Calculated properties

monoclinic Ga₂TeSSe in #9 by DFT (PBEsol) → E_form -0.48 eV atom⁻¹
cubic Li₄Ag₈Zn₃Ga in #221 by SevenNet-0 (machine-learned potential) → E_form -0.21 eV atom⁻¹
Ba2SrZrTi2O9 in P-3m1 by MACE-MPA-0+D3(BJ) (machine-learned potential) → E_form -3.37 eV atom⁻¹
monoclinic ZrSnS₂Se₂ in #10, freestanding sheet, 1L nanosheet by r²SCAN+rVV10+SOC (remark: doubtful: it includes the strain energy of another functional's geometry) → E_form -1.00 eV atom⁻¹
monoclinic lanthanum yttrium oxide in #12 by optB88-vdW → E_form -3.84 eV atom⁻¹
Sn3PtSe7S in Cm by PET-OMat-S (machine-learned potential) → E_form -0.37 eV atom⁻¹
monoclinic TlBiSSe in #12 by SevenNet-l3i5 (machine-learned potential) → E_form -0.44 eV atom⁻¹
MgZn3O4 in R3m by DFT (PBE) (remark: doubtful: it includes the strain energy of another functional's geometry) → E_form -1.72 eV atom⁻¹
rhombohedral GaAlS₃ in #148 by r2SCAN meta-GGA (remark: doubtful: it includes the strain energy of another functional's geometry) → E_form -0.94 eV atom⁻¹
rhombohedral PbCdSeTe in #160 by PET-OMAD-S (machine-learned potential) → E_form -0.40 eV atom⁻¹
AlRhTa2O8 in Imm2 by DFT (PBE) (remark: doubtful: it includes the strain energy of another functional's geometry) → E_form -2.35 eV atom⁻¹
InAlS3 in R3c by DFT (PBE) → E_form -0.76 eV atom⁻¹
orthorhombic Cu₂MnGeS₄ by DFT-LDA (remark: doubtful: it includes the strain energy of another functional's geometry) → E_form -0.44 eV atom⁻¹
InGa4Sb5 in R3m by PBE+D3(BJ) (remark: doubtful: it includes the strain energy of another functional's geometry) → E_form -0.09 eV atom⁻¹
monoclinic ordered Ga₀.₂₅Al₀.₇₅P in #9 by DFT-LDA → E_form -0.55 eV atom⁻¹
orthorhombic zirconium pentatelluride in #63 by PBE+D3(BJ) → E_form -0.48 eV atom⁻¹